Calculated properties

Crystal; Symmetry; Method; Result
InGa3AlBP6; P1; DFT (r2SCAN); mean B–neighbor distance (4 nearest neighbors) 2.040 Å
monoclinic As6 B5 Ga1; Cm, No. 8; DFT-PBE; mean B–neighbor distance (4 nearest neighbors) 2.121 Å
monoclinic Al2 B1 Ga3 P6; Cm, No. 8; DFT-PBE; "mean B–neighbor distance (4 nearest neighbors) 2.050 Å; mean Al–neighbor distance (4 nearest neighbors) 2.400 Å"
monoclinic Al1 B1 N2; Cm, No. 8; DFT-PBEsol; "mean B–neighbor distance (4 nearest neighbors) 1.651 Å; mean Al–neighbor distance (4 nearest neighbors) 1.838 Å"